DFT results

| Crystal | Space group | Method | Mean atomic volume [Å³/atom] |
|---|---|---|---|
| Sc3B4C | C2/m | r2SCAN | 10.6 |
| Sb₃S₄ | P2₁/m | r2SCAN+rVV10 | 25.7 |
| AgPdNbO₄ | Ama2 | r2SCAN | 12.7 |
| Sc₆HfN₆ | R3̄ | r2SCAN | 12.4 |
| La2Yb2Te5 | P-4m2 | r2SCAN+rVV10 | 33.6 |
| Sn₄As₂Se | R3̄m | r2SCAN+rVV10 | 25.8 |
| Ca2RuIn | Immm | r2SCAN | 29.0 |
| Mg₃MoN₄ | P1̄ | PBEsol | 10.2 |